DFT results

cubic Y2O3 [Ia-3], C migration by the interstitial mechanism, path: the lowest for long-range travel along one line, charge -2 by DFT (r2SCAN) (remark: a rival form or path lies close; not checked against measurements) => lowest principal component of the activation elastic dipole tensor, transition state minus the orientation average of the ground state (positive if the crystal expands) -10.7 eV, ΔP2 (ΔP1 ≤ ΔP2 ≤ ΔP3), principal values of the saddle-point elastic dipole minus the orientation-averaged ground-state dipole, positive = expansive -2.1 eV, maximum eigenvalue of the elastic dipole difference P_saddle − ⟨Pgs⟩, with ⟨ ⟩ the average over orientations (positive = expansive) 7.1 eV